DFT results

1. single adatom of Fe at a step of type A (square microfacet) on Re(0001): r2SCAN+rVV10 shortest distance to an Re atom at the bottom of the step 2.48 Å, QTAIM charge at the foot of the step 0.24 e, magnitude of the Hirshfeld spin moment at the step's foot 2.94 Bohr magnetons